With Boltzmann transport at a constant relaxation time (r2SCAN's bands fitted to HSE06's, with spin-orbit coupling), we obtain for chalcopyrite MgSnP₂ (temperature: 900, bands: hse06, doping: 20) a thermopower at 900 K for hole doping of 10²⁰ cm⁻³ within the constant scattering time approximation of 324 μV/K, a conductivity effective mass at a hole concentration of 10²⁰ cm⁻³ and 900 K of 0.78 m_e, a Nv*K* for holes (p = 10²⁰ cm⁻³, T = 900 K) of 3.8, a (S²σ)_max for hole doping (CRTA, τ = 10 fs, T = 900 K) of 74.4 μW/(cm K²), a doping-optimized p-type power factor along the most favorable axis at 900 K for a 10 fs scattering time of 80.3 μW/(cm K²) and a thermoelectric power factor (PF) anisotropy ratio, best/worst axis, with hole doping optimised for the best axis (T = 900 K) of 1.1. With Boltzmann transport at a constant relaxation time (r2SCAN's bands fitted to HSE06's, with spin-orbit coupling), we obtain for Mg₅Te₄S (I-4, no. 82) (temperature: 900, bands: hse06, doping: 20) a thermopower at 900 K for hole doping of 10²⁰ cm⁻³ within the constant scattering time approximation of 345 μV/K, a conductivity effective mass at a hole concentration of 10²⁰ cm⁻³ and 900 K of 2.22 m_e, a Nv*K* for holes (p = 10²⁰ cm⁻³, T = 900 K) of 1.0, a (S²σ)_max for hole doping (CRTA, τ = 10 fs, T = 900 K) of 27.4 μW/(cm K²), a doping-optimized p-type power factor along the most favorable axis at 900 K for a 10 fs scattering time of 28.1 μW/(cm K²) and a thermoelectric power factor (PF) anisotropy ratio, best/worst axis, with hole doping optimised for the best axis (T = 900 K) of 1.1.